DFT results

We ran DFT (PBE) on minrecordite (CaZnC₂O₆) and found that its formation enthalpy is -1.97 eV/atom.

When ordered Mg₀.₅Cd₀.₅Cu₂SiSe₄ (space group Pm) is calculated with MACE-MPA-0 (machine-learned potential), the formation enthalpy is -0.47 eV/atom.

We ran MACE-MPA-0 (machine-learned potential) on ZrHfTiGeO8 (space group Pm) and found that its formation enthalpy is -2.97 eV/atom.

When C40 TaSi2 (space group P6222) is calculated with DFT (PBEsol) (remark: doubtful: it includes the strain energy of another functional's geometry), the formation enthalpy is -0.57 eV/atom. As measured, TaSi2 (P6222) has a formation enthalpy of -119 kJ/mol (298 K).

When MgZn₅O₆ (space group P31m) is calculated with SevenNet-l3i5 (machine-learned potential), the formation enthalpy is -1.64 eV/atom.

When ordered PbZr₀.₅Ti₀.₅O₃ (space group I4mm) is calculated with WC (remark: doubtful: it includes the strain energy of another functional's geometry), the formation enthalpy is -2.43 eV/atom.

We ran rVV10 on a two-dimensional structure of TaSnSe₄ (space group P2/m) (1 layer thick) (remark: doubtful: it includes the strain energy of another functional's geometry) and found that its formation enthalpy is -0.37 eV/atom.

We ran DFT (PBE) on Al2CS (space group R3m) (remark: doubtful: it includes the strain energy of another functional's geometry) and found that its formation enthalpy is 0.05 eV/atom.

We ran r2SCAN+rVV10 on GeSb₂SeTe₃ (space group Cm) (remark: doubtful: it includes the strain energy of another functional's geometry) and found that its formation enthalpy is -0.13 eV/atom.

We ran PET-MAD-S 1.6 (machine-learned potential) on Pb₆S₃SeTe₂ (space group C2/m) and found that its formation enthalpy is -0.62 eV/atom.

When ordered Sc₀.₇₅In₀.₂₅N (space group Pmmm) is calculated with DFT (PBE) (remark: doubtful: it includes the strain energy of another functional's geometry), the formation enthalpy is -1.31 eV/atom.

We ran vdW-DF-cx on ordered NiGe₀.₅Si₀.₅ (space group Pmn2₁) (remark: doubtful: it includes the strain energy of another functional's geometry) and found that its formation enthalpy is -0.44 eV/atom.